According to r2SCAN meta-GGA, Sr₄Ce₄O₁₁(O₂) (Pm) has an E_f of -3.3 eV per atom.
At the r2SCAN+rVV10 level, Ca₃GeSe₃S (I4̄) shows an E_f of -1.8 eV per atom.
At the r2SCAN+rVV10 level, KAlTe2 (Fdd2) shows an E_f of -0.9 eV per atom.
According to r2SCAN meta-GGA, La₇Al₄Ge₆ (Cmmm) has an E_f of -0.8 eV per atom.
According to HSE06 hybrid DFT, bismuth oxytelluride (I4/mmm) has an E_f of -0.8 eV per atom.
At the DFT (PBEsol) level, AuReN₂ (P6₃/mmc) shows an E_f of -0.1 eV per atom.
According to r2SCAN meta-GGA, Mn₅Ge₄O₁₈ (C2/m) has an E_f of -1.9 eV per atom.
At the r2SCAN+rVV10 level, Cu₂ZnSiTe₄ (Pmn2₁) shows an E_f of -0.2 eV per atom.
According to r2SCAN+rVV10, Cs2MgBr2Cl2 (I4/mmm) has an E_f of -2.1 eV per atom.
At the r2SCAN meta-GGA level, NaLiBa2B12Se2 (C2/m) shows an E_f of -0.7 eV per atom.
At the r2SCAN meta-GGA level, AgCr₂F₇ (Imma) shows an E_f of -2.7 eV per atom.
At the r2SCAN+rVV10 level, Ca₃TeSe₂ (P3̄m1) shows an E_f of -2.2 eV per atom.
According to r2SCAN meta-GGA, Y₉Zr₁₀N₂₀ (R3̄m) has an E_f of -1.9 eV per atom.
At the r2SCAN+U level, Cu2NiO4 (C2/c) shows an E_f of -0.8 eV per atom.
At the r2SCAN meta-GGA level, BaZnGaO (P4/nmm) shows an E_f of -1.4 eV per atom.
According to r2SCAN+rVV10, InTaW8Se6S12 (P63/mmc) has an E_f of -0.8 eV per atom.
At the r2SCAN meta-GGA level, NaBeN (P4/nmm) shows an E_f of -0.7 eV per atom.
According to r2SCAN+D4, Ti2Nb4N3Cl5F (P-1) has an E_f of -1.7 eV per atom.
According to r2SCAN meta-GGA, ZrNbCoNiSi₂ (Pmn2₁) has an E_f of -0.8 eV per atom.
According to r2SCAN+U, Cr₇IrTa₈O₃₂ (P1) has an E_f of -2.8 eV per atom.
According to r2SCAN+rVV10, Zn2SeS (P-4m2) has an E_f of -0.9 eV per atom.
At the r2SCAN meta-GGA level, Ag₂VO₄ (R3̄m) shows an E_f of -1.3 eV per atom.
At the r2SCAN meta-GGA level, Zr₇MoB₁₆ (P6/mmm) shows an E_f of -1.0 eV per atom.
According to r2SCAN meta-GGA, NiCr₃Ru₄(BO₃)₈ (P1) has an E_f of -2.1 eV per atom.